DFT results

Calculations on Zr4SnB2N2 in P6_3mc, No. 186 (species: N2) with DFT-r2SCAN yield a mean ΔE for complete N2 loss of 7.32 eV per molecule and a theoretical gravimetric N2 release capacity of 5.3 %.